{"formula": "intermetallic La₂Ir₂Ni", "sg": "Immm", "case": "biaxial ε∥ = +3%, (001) plane", "xc": "r2SCAN", "remark": "without LO-TO splitting", "highest zone-center phonon frequency [cm-1]": 193}
{"formula": "intermetallic CaLaCoNi", "sg": "Amm2", "xc": "r2SCAN+rVV10", "remark": "doubtful: it includes the strain energy of another functional's geometry", "formation energy [eV/atom]": 0.06}
{"formula": "NaAgGa2Te4", "sg": "I-4", "xc": "HSE06", "calculated smallest direct gap [eV]": 1.617}
{"formula": "Pb2FeO2F2", "sg": "I4/mmm", "xc": "HSE03", "net magnetic moment [μB/atom]": 0.57}
{"formula": "intermetallic Ir₂CuSn", "sg": "Fm-3m", "xc": "r2SCAN", "remark": "without LO-TO splitting", "highest zone-center phonon frequency [cm-1]": 200}
{"formula": "intermetallic W₂Ru", "sg": "Cmmm", "xc": "MACE-MPA-0 (machine-learned potential)", "volume [Å³/atom]": 15.2}
{"formula": "Hf2ZrVN4", "sg": "P-6m2", "xc": "r2SCAN+D3(BJ)-ATM+SOC", "volume [Å³/atom]": 10.9}
{"formula": "KAlC₂O₆", "sg": "R-3", "xc": "PBEsol", "formation energy [eV/atom]": -2.02}
{"formula": "intermetallic FePtNi", "sg": "I4mm", "case": "biaxial ε∥ = +2.4%, (110) plane", "xc": "PBEsol", "lowest optical phonon at the zone centre (negative if imaginary) [cm⁻¹]": 110.9}
{"formula": "TiPdP (titanium palladium phosphide)", "sg": "P-62m", "xc": "PBEsol", "elastic constant C33 [GPa]": 267.4, "elastic constant C44 [GPa]": 101.4, "Poisson's ratio (Hill average)": 0.303, "longitudinal speed of sound in a polycrystal [km/s]": 6.425, "transverse speed of sound in a polycrystal [km/s]": 3.416, "elastic Debye temperature [K]": 471.2}
{"formula": "Al2PAs", "sg": "Pmc21", "xc": "PET-MAD-S 1.6 (machine-learned potential)", "mean lattice thermal conductivity at 300 K [W/(m K)]": 52.34, "mean lattice thermal conductivity at 300 K with a single isotope of each element [W/(m K)]": 52.34}
{"formula": "Ba₂CdB₂O₆", "sg": "C2/m", "case": "+2% [010] uniaxial strain", "xc": "r2SCAN", "volume [Å³/atom]": 13.7}